The reaction Si-O + H2 → Si-H + H-O of one molecule with one Si-O bond in amorphous SiO2 of low density (at one 1.62 Å bond picked as typical, with the attacked Si bonded to 4 O, and the leaving O to 2 Si at an angle of 129° to the bond, in the product) was studied in r2SCAN+rVV10 (remark: the glass is a bond-switching model), where its Bader charge on Si at the site of attack equals 3.13 e, its atoms-in-molecules (AIM) net charge of the leaving oxygen equals -1.46 e, its Bader charge q of the attacking H from the incoming molecule equals -0.66 e and its net atomic charge of the transferred H from Bader analysis equals 0.66 e. The reaction Si-CH3 + HBr → Si-Br + CH4 of one molecule with one Si-CH3 bond in organosilicate glass (SiCOH) in porous form (methyl:Si = 2:3, cell formula Si<sub>27</sub>C<sub>18</sub>O<sub>45</sub>H<sub>54</sub>) (at the transition state for a single 1.84 Å bond selected for its low TS energy, attacked Si coordinated by 3 O and 1 C, leaving C by 3 H and 1 Si at 111°, 111° and 111° to that bond) was studied in r2SCAN+rVV10 (remark: the glass is a bond-switching model), where its Bader charge on Si at the site of attack equals 3.15 e, its atoms-in-molecules (AIM) net charge of the leaving carbon equals -0.32 e, its q<sub>Bader</sub>(Br of the molecule) equals -0.70 e and its net atomic charge of the transferred H from Bader analysis equals -0.03 e. The reaction Si-O + HBr → Si-Br + H-O of one molecule with one Si-O bond in amorphous SiOCN with 11% H (modelled as Si40O40N18C10H14) (at one 1.64 Å bond picked as typical, with the attacked Si bonded to 2 O and 2 C, and the leaving O to 2 Si at an angle of 120° to the bond, before the molecule comes) was studied in r2SCAN+rVV10 (remark: the glass is a bond-switching model), where its Bader charge on Si at the site of attack equals 2.98 e and its atoms-in-molecules (AIM) net charge of the leaving oxygen equals -1.63 e. Within r2SCAN+rVV10, the reaction Si-O + HCl → Si-Cl + H-O of one molecule with one Si-O bond in amorphous Si4O5N2 (at one 1.62 Å bond picked as typical, with the attacked Si bonded to 3 O and 1 N, and the leaving O to 2 Si at an angle of 124° to the bond, in the product) (remark: a learned potential made the glass; the attacked bond doesn't fully break) is found to have a Bader charge on Si at the site of attack of 3.17 e, an atoms-in-molecules (AIM) net charge of the leaving oxygen of -1.50 e, a q<sub>Bader</sub>(Cl of the molecule) of -0.74 e and a net atomic charge of the transferred H from Bader analysis of 0.66 e. The reaction Si-OH + CH3OH → Si-OCH3 + H2O of one molecule with one Si-OH bond in amorphous SiO<sub>2</sub> with one OH group per six Si atoms (Si<sub>36</sub>O<sub>75</sub>H<sub>6</sub> model) (at one 1.62 Å bond picked for a low product, with the attacked Si bonded to 4 O, and the leaving O to 1 H and 1 Si at an angle of 115° to the bond, at the transition state) was studied in r2SCAN+rVV10 (remark: the glass is a bond-switching model), where its Bader charge on Si at the site of attack equals 3.27 e, its atoms-in-molecules (AIM) net charge of the leaving oxygen equals -1.39 e, its q<sub>Bader</sub>(O of the molecule) equals -1.32 e and its net atomic charge of the transferred H from Bader analysis equals 0.65 e.